At the r²SCAN level, a-SiO2/largely crystalline HfO2 with a layer of (Nd,W)Ox, Nd:W = 50:50 (remark: a learned potential made the glass) shows a threshold shift of -0.322 V, an added thickness of 3.539 Å and an energy per cation from its crystalline oxide of -0.326 eV. At the r²SCAN with HSE06 band edges level, ZrRuSi on top of diamond(001) (remark: this method failed its lab check) shows an electron barrier of 4.01 eV and a hole barrier of 1.28 eV. According to r²SCAN+rVV10, I4_122 CdAs2(100) on a P-6m2 InSe(0001) substrate has a work of separation of 0.25 J/m², a shortest distance across of 2.93 Å and an interface dipole of 0.35 eV. According to r²SCAN+rVV10, I4/mmm ZrAl3(001) on Fm-3m CaSe(100) has a shortest distance across of 2.81 Å and an interface dipole of 1.07 eV. According to r²SCAN, ReSi on top of Si(111), with segregated Mg has an interface energy of 0.80 J/m². At the r²SCAN with HSE06 band edges level, YPt2 on top of GaN(0001) (remark: this method failed its lab check) shows an electron barrier of 1.43 eV and a hole barrier of 1.72 eV. According to HSE06, Te replacing Ge or Si at the interface of SiO2 grown on Si0.75Ge0.25(001) (1.66×10¹⁴ cm⁻²) (remark: another sort of site lies lower; energies inside the oxide are probably several eV too high; a lone dopant may differ; an idealized interface; this method failed its lab check) has an energy relative to the main interface site (in place of Si, in the interior of Si0.75Ge0.25) of 0.52 eV, an energy relative to the main interface site (in place of Si, in the third atomic layer of Si0.75Ge0.25) of 0.14 eV, an energy relative to the main interface site (in place of Ge, in the third atomic layer of Si0.75Ge0.25) of 0.00 eV, an energy relative to the main interface site (in place of O, in the interface) of -0.81 eV and an energy relative to the main interface site (in place of Si, in the interior of SiO2) of 5.48 eV. At the r²SCAN with dielectric-dependent hybrid r²SCAN band edges level, a-Si3N2O3 on a Si(001) substrate (remark: this method missed its lab check) shows a hole barrier of 3.87 eV and a photoemission threshold of 3.80 eV.